Simulation summary

ZnAl2Se3S (R-3m) by r²SCAN+rVV10 -> E_f -1.01 eV/atom
AlVMoO7 (#4) by r2SCAN meta-GGA -> E_f -2.50 eV/atom
EuPt2Si2 (P4/nmm) by r2SCAN meta-GGA -> E_f -1.07 eV/atom
Ca2Y3Pb3 (P63/mcm) by DFT (PBE) -> E_f -0.55 eV/atom
LiHf2Os3Si3 (#38) by r2SCAN meta-GGA -> E_f -0.68 eV/atom
CaLaS2F (#129) by r2SCAN meta-GGA -> E_f -3.02 eV/atom
ErNiBi2 (#129) by r2SCAN meta-GGA -> E_f -0.46 eV/atom
AcS (#63) by r2SCAN meta-GGA -> E_f -2.05 eV/atom
LiMo6S8 (#1) by r2SCAN meta-GGA -> E_f -0.89 eV/atom
CaZn25OS25 (#146) by r2SCAN meta-GGA -> E_f -1.04 eV/atom
Ba2Pd2In (#71) by r2SCAN meta-GGA -> E_f -0.62 eV/atom
LaRh (Cmcm) by r2SCAN meta-GGA -> E_f -0.77 eV/atom; vs observed: formation enthalpy = -113 kJ/mol (298 K, high temperature calorimetry)
Zr2Al5Sn (P4/mmm) by r2SCAN meta-GGA -> E_f -0.44 eV/atom
Th3Rh (#63) by r2SCAN meta-GGA -> E_f -0.51 eV/atom
ScAuSi (#187) by r2SCAN meta-GGA -> E_f -0.81 eV/atom
Sr2MnFeO6 (#187) by r²SCAN+U -> E_f -2.34 eV/atom